Q: What does OFR2 give for Zr<sub>3</sub>N<sub>2</sub> in R-3m (+1.2% uniaxial strain along [1-100])?
A: The near-Fermi-level density of states (DOS, window half-width ≈ 0.2 eV) is 0.475 states/eV per atom.

Task: estimate the GGA-PBEsol result for Ti<sub>2</sub>ZnN MAX phase (+2.4% uniaxial strain along [1-100], other dimensions held).
Answer: near-Fermi-level density of states (DOS, window half-width ≈ 0.2 eV) 0.503 states/eV per atom, E<sub>strain</sub> 6.794 meV atom⁻¹ and uniaxial tensile stress (negative in compression) 7.090 GPa

Q: What does HSE06 give for hexagonal WC (+2.25% shear strain between [0001] and [11-20])?
A: The near-Fermi-level density of states (DOS, window half-width ≈ 0.2 eV) is 0.090 states/eV per atom, the E<sub>strain</sub> is 5.566 meV atom⁻¹ and the τ is 7.704 GPa.

Task: estimate the HSE06 result for ordered In<sub>0.8</sub>Al<sub>0.2</sub>As<sub>0.6</sub>Sb<sub>0.4</sub> in R3m (+1.5% biaxial strain in the (0001) plane, other dimensions held).
Answer: near-Fermi-level density of states (DOS, window half-width ≈ 0.2 eV) 0.025 states/eV per atom, E<sub>strain</sub> 5.147 meV atom⁻¹ and average in-plane stress (σ<sub>xx</sub> + σ<sub>yy</sub>)/2 (tensile > 0) 1.779 GPa